compound & symmetry & theory & energy of mixing from GaAl4P5 and InAl4P5 in the R3m structure [meV/atom] \\
\hline
ordered In$_{0.1}$Ga$_{0.1}$Al$_{0.8}$P & Pm, no. 6 & r²SCAN & -0.999 \\